MoSi2 (No. 139), stacking fault on (110), R = 1/4[1-11], strain along the fault normal ε = −3%, incl. work against the constant normal stress
functional: r²SCAN
remark: rough
normal displacement across the fault (positive for expansion): -0.09 Å

ZnTe (No. 216), intrinsic stacking fault on (111)
functional: r²SCAN
normal displacement across the fault (positive for expansion): 0.035 Å
change in electron potential energy across the fault in the direction of the cation face: -0.018 eV

AlN (P63mc), inversion domain boundary of the type IDB* on (10-10), under 3% tensile strain along the plane's normal, counting the work against that constant stress
functional: r²SCAN
normal displacement across the fault (positive for expansion): 0.036 Å

BeO (No. 186), inversion domain boundary of the type IDB* on (10-10), 3% out-of-plane compression, with work against the resulting constant stress counted in the energy
functional: r²SCAN
normal displacement across the fault (positive for expansion): 0.014 Å

ZnS (No. 186), inversion domain boundary of the type IDB* on (10-10), with an in-plane translation away from the ideal structure
functional: r²SCAN
normal displacement across the fault (positive for expansion): 0.074 Å

BeSe (No. 216), twin lamella three spacings thick on (111), upper and lower faces combined
functional: r²SCAN
normal displacement across the fault (positive for expansion): 0.034 Å
change in electron potential energy across the fault in the direction of the cation face: -0.011 eV

(111) ISF in zb-Zn0.5Cd0.5Se (random alloy), solute atoms not allowed to segregate
functional: r²SCAN
excess volume of the fault per unit area: 0.01 Å

Be (No. 194), extrinsic stacking fault on (0001)
functional: r²SCAN
remark: rough
normal displacement across the fault (positive for expansion): 0.09 Å

Hf (No. 194), I1 stacking fault on (0001), 3% out-of-plane compression, with work against the resulting constant stress counted in the energy
functional: r²SCAN
remark: rough
normal displacement across the fault (positive for expansion): 0.05 Å

BN (No. 186), inversion domain boundary of Holt's type on (10-10)
functional: r²SCAN
normal displacement across the fault (positive for expansion): 0.072 Å

the midpoint of the slip by 1/6[11-2] on (111) in a random fcc Ir0.5Pt0.5 alloy, without segregation
functional: r²SCAN
remark: rough
excess volume of the fault per unit area: 0.09 Å

CoAl (No. 221), antiphase boundary on (112), 1/2[11-1] translation, with the structure then moved off ideal parallel to the fault plane
functional: r²SCAN
remark: rough
normal displacement across the fault (positive for expansion): 0.25 Å

Zn (No. 194), I2 stacking fault on (0001)
functional: r²SCAN
remark: rough
normal displacement across the fault (positive for expansion): 0.19 Å

GaP (No. 186), prismatic stacking fault on (11-20), displacement vector 1/2[1-101]
functional: r²SCAN
normal displacement across the fault (positive for expansion): 0.224 Å

ZnO (No. 186), inversion domain boundary of the type IDB* on (10-10), n = 10×10²⁰ cm⁻³
functional: r²SCAN
normal displacement across the fault (positive for expansion): 0.063 Å

AlAs (No. 216), antiphase boundary on (110), electron-doped to 2×10²⁰ free carriers/cm³, after lateral sliding from ideal registry
functional: r²SCAN
normal displacement across the fault (positive for expansion): 0.106 Å

GaSb (No. 216), antiphase boundary on (110), 10×10²⁰ h⁺/cm³ in the valence band
functional: r²SCAN
normal displacement across the fault (positive for expansion): 0.019 Å

InAs (No. 216), coherent twin boundary on (111), rotation-type twin, free-carrier density 2×10²⁰ h⁺/cm³
functional: r²SCAN
normal displacement across the fault (positive for expansion): 0.016 Å

MgO (No. 225), coherent twin boundary through the cations on (111)
functional: r²SCAN
normal displacement across the fault (positive for expansion): 0.155 Å

Ti (No. 194), I1 stacking fault on (0001)
functional: r²SCAN
remark: rough
normal displacement across the fault (positive for expansion): 0.05 Å

Al3Sc (No. 221), superlattice intrinsic stacking fault on (111), displacement vector 1/3[-1-12]
functional: r²SCAN
remark: rough
normal displacement across the fault (positive for expansion): -0.08 Å

Ni3Si (No. 221), coherent twin boundary on (111)
functional: r²SCAN
remark: rough
normal displacement across the fault (positive for expansion): 0.00 Å